HSE06 hybrid DFT gives the neutral V_Ni defect (site 1 of 3) in Ni3Si (trinickel silicide) in #139 (Ni-rich case, periodic cell with 32 atoms) (remark: doubtful: it includes the strain energy of another functional's geometry) a defect formation enthalpy ΔHf of 1.19 eV. DFT (PBEsol) predicts that the neutral V_Al defect (next to 6 Al, 3 Cu, 2 Ni and 3 Pt) in Pt-Ni-Cu-Al compound PtNiCuAl3 in #156 (36-site supercell, all Δμ = 0 relative to the elemental phases) (remark: doubtful) has a defect formation enthalpy ΔHf of 1.02 eV. DFT (PBEsol) predicts that the neutral V_U defect in uranium rhodium silicide URh2Si2 in #69 (30-site supercell, all Δμ = 0 relative to the elemental phases) has a defect formation enthalpy ΔHf of 3.07 eV. r2SCAN+rVV10 predicts that the neutral V_Fe defect in zirconium iron silicide Zr2FeSi2 in #12 (30-site supercell, all Δμ = 0 relative to the elemental phases) has a defect formation enthalpy ΔHf of 1.28 eV. r2SCAN+rVV10 predicts that the neutral V_F defect (site 3 of 3) in CsHPtF6 in #5 (36-site supercell, all Δμ = 0 relative to the elemental phases) (remark: doubtful: it includes the strain energy of another functional's geometry) has a defect formation enthalpy ΔHf of 2.67 eV. HSE06 hybrid DFT predicts that the neutral V_I defect in Rb4AuICl2 in #10 (32-site supercell, all Δμ = 0 relative to the elemental phases) (remark: doubtful: it includes the strain energy of another functional's geometry) has a defect formation enthalpy ΔHf of 3.62 eV. r2SCAN meta-GGA predicts that the neutral V_S defect (site 4 of 10) in tantalum niobium molybdenum sulfide Ta3NbMoS10 in #160 (45-site supercell, all Δμ = 0 relative to the elemental phases) (remark: doubtful: it includes the strain energy of another functional's geometry) has a defect formation enthalpy ΔHf of 2.67 eV. DFT (PBEsol) gives the neutral Ge_Ni defect in yttrium nickel germanide Y2NiGe3 in #191 (24-site supercell, all Δμ = 0 relative to the elemental phases) (remark: doubtful) a defect formation enthalpy ΔHf of 1.76 eV.